Computed values

## a-In–Ga–Zn–O with cation ratio In:Ga:Zn = 1:3:6, Ga atom (bonded to 4 O; 3.07 Å from the defect) (the higher in coupling of 2 such) at an O vacancy (charge +2; the missing O was bonded to 1 Ga and 2 Zn; nearest metals Zn at 2.3 Å, Zn at 2.4 Å, Zn at 2.9 Å, Ga at 3.0 Å and Ga at 3.1 Å)
HSE06 on r²SCAN geometries results
remark: such values missed their lab check; a learned potential made the glass; includes a lasting rearrangement of the glass
⁷¹Ga quadrupole coupling constant (C_Q): 18.5 MHz

## amorphous InGaO_x (In/Ga = 1/2), Ga atom (bonded to 5 O at 1.89 to 2.04 Å), defect-free, quenched sample 3
LAK on r²SCAN geometries results
remark: such values missed their lab check; a learned potential made the glass
⁷¹Ga quadrupole coupling constant (C_Q): 12.7 MHz

## a-In–Ga–Zn–O with cation ratio In:Ga:Zn = 3:2:1, Ga atom (bonded to 4 O; 3.58 Å from the defect) at interstitial H (charge -1; as H on metal; nearest metals In at 1.8 Å, In at 1.9 Å, Ga at 2.9 Å, Ga at 3.0 Å and Ga at 3.1 Å)
r2SCAN results
remark: such values missed their lab check; a learned potential made the glass; usually not the lowest form at this charge; includes a lasting rearrangement of the glass; the sign means little, as η is near 1
⁷¹Ga quadrupole coupling constant (C_Q): -20.2 MHz
quadrupolar asymmetry: 0.98

## amorphous InGaO_x (In/Ga = 1/5), Ga atom (bonded to 5 O; 3.72 Å from the defect) at an O vacancy holding two H (charge +2; as one H on metal and a hydroxyl; the missing O was bonded to 3 Ga; nearest metals Ga at 1.9 Å, Ga at 2.2 Å, Ga at 2.3 Å, In at 3.5 Å and Ga at 3.7 Å)
LAK on r²SCAN geometries results
remark: such values missed their lab check; a learned potential made the glass
⁷¹Ga quadrupole coupling constant (C_Q): 13.4 MHz